free-standing pristine monolayer h-BN
functional: r2SCAN+rVV10
in-plane lattice constant: 2.498 Å